Computed values

According to DD-RSH-CAM, Mg3 S2 Se1 in Cc, No. 9 has a computed widest gap in the density of states around E_F of 5.009 eV and a computed occupied-unoccupied gap of 5.009 eV.
According to r2SCAN+SOC, the Ag1 Bi1 Mg1 (110) surface in F-43m, No. 216 (7.0 Å thick film) has an electron work function of 4.1 eV.
At the SG4 level, a (001) film of LaRuSn (about 10 Å thick (on the ordered crystal's own axes), with Lu for the outermost La) shows a density of electronic states g(E) within roughly 0.2 eV on either side of the Fermi level of 0.680 states/eV per atom.
According to r2SCAN+D3(BJ), a free-standing 2D crystal of Se4 Te1 V1 in P-1, No. 2 (number of layers: 2) has a ⟨d_NN⟩ of 2.529 Å, a vertical height h between the lowest and highest atoms of 9.622 Å and an average spacing between neighboring layers of 5.725 Å.
At the MS0 level, a free-standing 2D crystal of ordered LaSe0.5S0.5Te2 in Amm2, No. 38 (thickness 1 layer) shows a density of electronic states g(E) within roughly 0.2 eV on either side of the Fermi level of 0.163 states/eV per atom.
At the r2SCAN+D3(BJ) level, Cu1 Ge2 Mg3 Y3 in P-62m, No. 189 shows a volume of 21 A^3/atom.
At the SG4 level, the (110) surface of Hf2TiNi in P4/mmm (6.6 Å film) shows an electron work function of 3.8 eV.
According to PBEsol, Ba1 La2 Mg1 O5 in Immm, No. 71 has a bulk modulus B of 117 GPa.
At the PBEsol+D3(BJ) level, the (100) surface of Cs2HgClBr3 in Immm (13.6 Å film) shows an electron affinity χ of 4.2 eV.
At the SG4 level, a carbon-on-nitrogen substitution in Ge3 N1 Zr5 in P63/mcm, No. 193 (site fraction 1/4) shows a density of electronic states g(E) within roughly 0.4 eV on either side of the Fermi level of 0.482 states/eV per atom.
At the r2SCAN level, the P1 Se1 Ti1 (100) surface in Immm, No. 71 (10.0 Å thick film) shows an electron work function of 4.9 eV.
At the HSE06 level, a (10-10) film of Ti6Bi2P (about 12 Å thick (on the ordered crystal's own axes)) shows an electron work function of 4.0 eV.
According to PBEsol, MoAl5 in R-3c has a density of electronic states g(E) within roughly 0.4 eV on either side of the Fermi level of 0.275 states/eV per atom.
According to r2SCAN, an iron-on-beryllium substitution in Be1 Te1 in F-43m, No. 216 (site fraction 1/16) has a total magnetic moment per cell of 4 μB and a largest on-site spin moment of 3.391 μB.
According to HSE06, the In2 Te1 (010) surface in Cmcm, No. 63 (12.9 Å thick film) has a density of electronic states g(E) within roughly 0.2 eV on either side of the Fermi level of 0.287 states/eV per atom.
At the r2SCAN+SOC level, the Ga2 Ru2 Sc1 (100) surface in P4/mbm, No. 127 (7.0 Å thick film) (remark: doubtful: it includes the strain energy of another functional's geometry) shows a surface energy γ of 2.1 J m⁻².
According to HSE06, the Ba1 Co1 Ni1 P2 (100) surface in I-4m2, No. 119 (7.6 Å thick film) has a computed VBM–CBM gap of 0.0 eV.
According to LDA, a neutral cobalt antisite on the tin site (next to 2 Ag, 1 Au, 3 Co and 3 Sn) in Ag1 Au1 Co2 Sn4 in P2/m, No. 10 (32-atom host supercell, chemical potentials taken from the elemental phases) (remark: doubtful: it includes the strain energy of another functional's geometry) has a formation energy of 2.5 eV.
At the PBEsol level, Ag1 Al3 Ni1 in R3m, No. 160 shows a minimum optical phonon frequency ω_min at the Γ point (imaginary modes negative) of 75.43 cm^-1.
According to HSE06, a neutral sulfur vacancy (site 2 of 4) in a sheet of Pt3 S8 Sn1 (supercell of 36 atoms) has a computed widest gap in the density of states around E_F of 1.171 eV and a computed occupied-unoccupied gap of 1.171 eV.
At the rVV10 level, a free-standing 2D crystal of Co1 Mn1 Se2 in P-4m2, No. 115 (number of layers: 3) (remark: doubtful) shows a density of electronic states g(E) within roughly 0.2 eV on either side of the Fermi level of 0.933 states/eV per atom, a spin polarisation of the electronic states near the Fermi level of -8.64 % and a largest on-site spin moment of 2.543 μB.
According to HSE06, a neutral yttrium vacancy in Ba3 Mg1 Se8 Y3 in R-3m, No. 166 (supercell of 30 atoms) has a density of electronic states g(E) within roughly 0.4 eV on either side of the Fermi level of 0.225 states/eV per atom.
At the r2SCAN level, a titanium-on-tantalum substitution in Nb2 O6 Sr1 Ta2 in P4/mmm, No. 123 (site fraction 1/6) shows a density of electronic states g(E) within roughly 0.4 eV on either side of the Fermi level of 0.214 states/eV per atom.
At the HSE06 level, a neutral In vacancy (site 1 of 2) in Sc3In3Ga2N8 in C2/m (48-atom cell) shows a computed widest gap in the density of states around E_F of 1.392 eV, a computed occupied-unoccupied gap of 0.000 eV, a total magnetic moment per cell of 3 μB and a largest on-site spin moment of 0.576 μB.
According to r2SCAN, the L12 Mn3Sb (111) surface (6.5 Å thick film) has a density of electronic states g(E) within roughly 0.2 eV on either side of the Fermi level of 0.857 states/eV per atom, a spin polarisation of the electronic states near the Fermi level of -46.68 % and a largest on-site spin moment of 3.826 μB.
At the HSE06 level, La2Fe2P2N in C2/m shows a computed VBM–CBM gap of 0.0 eV.
According to r2SCAN, a germanium-on-gallium substitution in chalcopyrite CuGaS2 in I-42d, No. 122 (site fraction 1/8) has a lattice constant a of 5.335 Å, a lattice parameter c of 10.57 Å, a doped-site bond distance d_avg, averaged over the 4 nearest neighbours of 2.418 Å and a ΔV/V (per-atom volumes) of 1.155 %.
According to PBEsol, the Ba1 Mg1 S2 (001) surface in Pnma, No. 62 (13.8 Å thick film) has an electron affinity χ of 3.5 eV.
According to HSE06, Ce1 Ge2 Rh2 in I4/mmm, No. 139 (remark: doubtful: it includes the strain energy of another functional's geometry) has a ΔH_f of -1.2 eV/atom.
According to HSE06, the (110) surface of TiNb4 in C2/m (13.0 Å film) has an electron work function of 4.0 eV.
At the N12 level, the Nb7Fe6 mu phase (10-11) surface (12.6 Å thick film) shows a density of electronic states g(E) within roughly 0.2 eV on either side of the Fermi level of 1.486 states/eV per atom, a spin polarisation of the electronic states near the Fermi level of -17.31 % and a largest on-site spin moment of 2.247 μB.
At the PBEsol level, a neutral indium antisite on the gold site in Au1 Cu2 In1 in I-4m2, No. 119 (36-atom host supercell, chemical potentials taken from the elemental phases) shows a formation energy of 0.8 eV.